Compound & Space group & Case & Functional & Strain perpendicular to the (001) plane [%] \\
\hline
L10 FeNi & P4/mmm & +2% biaxial strain in the (001) plane & DFT-PBEsol & -1.930 \\
pre-perovskite TiPbO$_3$ & - & +1.5% isotropic strain within the (001) plane & DFT-PBEsol & -0.746 \\
NbTiSr$_2$O$_6$ & P4/mmm & -3% isotropic strain within the (001) plane & DFT-PBE & 1.882 \\
NbNiAl2 & I-4m2 & +3% biaxial strain in the (001) plane & DFT-PBEsol & -3.472 \\
Fe$_3$SSe$_2$ & P4/nmm & -0.8% isotropic strain within the (001) plane & rev-vdW-DF2 & 0.870 \\
ordered Hf$_{0.4}$Zr$_{0.6}$O$_2$ & I4/mmm & +1.2% isotropic strain within the (001) plane & DFT-PBEsol & -0.441 \\
Li2FeCoP2 & P-4m2 & -0.5% biaxial strain in the (001) plane & DFT-PBE & 0.294 \\
SnSi2Ge3 & I-4m2 & +1.5% biaxial strain in the (001) plane & DFT-PBEsol & -1.232 \\
InHF2 & P4/mmm & +3% biaxial strain in the (001) plane & DFT-PBE & -0.557 \\
Sc2YN3 & I4/mmm & +1.6% biaxial strain in the (001) plane & DFT-PBEsol & -0.746 \\
PdHf$_2$H$_2$ & I4/mmm & -1.5% isotropic strain within the (001) plane & DFT-PBE & 2.156 \\